DFT results

## Sr2MgGa2As4 (space group C2/m)
r2SCAN results
unit-cell parameter a: 15.62 angstrom
lattice parameter b: 4.005 angstrom
lattice parameter c: 7.332 angstrom
density ρ: 4.890 g/cc
nearest-neighbor distance averaged over all atoms: 2.649 angstrom
interaxial angle β in the conventional cell: 109.0 degrees

## PtSn2S4Se2 (space group Cm), 2D form, 1-layer-thick film
rVV10 results
calculated electronic band gap: 1.01 eV

## In7As5Sb2 (space group I-4m2), neutral arsenic antisite on the antimony site (As_{Sb}), 28-atom supercell
HSE06 results
calculated energy gap between occupied and unoccupied states: 0.101 eV

## BaBi2F12 (barium bismuth fluoride) (space group P-1), 2D form, 1-layer-thick film
PBEsol+D3(BJ) results
remark: doubtful: it includes the strain energy of another functional's geometry
E_form: -2.24 eV atom⁻¹

## ordered InGaS1.5Se1.5 (space group C2), (100) surface, 9.5 Å thick film
r2SCAN results
calculated electronic band gap: 1.12 eV

## Y-Au-In compound Y4Au5In (space group P4/mmm), (110) surface, 7.5 Å thick film
HSE06 results
workfunction: 3.41 eV

## Pb8Se3Te5 (space group P2/m)
PBEsol results
remark: doubtful: the gap is so narrow that the bands may be inverted
electron band mass: 0.12 m_e

## B11 TiAu (space group P4/nmm), Bi substituting for Au, 1 in 16
HSE06 results
ΔE_sub: 1.19 eV

## monoclinic Ga2S3 (space group Cc), Pb substituting for Ga (site 2 of 2), 1 in 12
PBEsol+D3(BJ) results
net spin magnetization integrated over the cell: 0.999 μ_B
maximum local spin moment: 0.198 μ_B

## La-Sn compound La4Sn3 (space group I-43d), calcium-for-lanthanum substitution (Ca_{La}), 6.25% Ca doping
r2SCAN results
remark: doubtful
density of states within about 0.4 eV of the Fermi energy: 0.537 states/eV per atom

## CsBr3 (space group Pnma)
HSE06 results
cell volume per atom: 42.6 A^3/atom

## Sc-Ti-Pd-Au compound ScTiPd3Au4 (space group Cm)
HSE06 results
cell volume per atom: 16.4 A^3/atom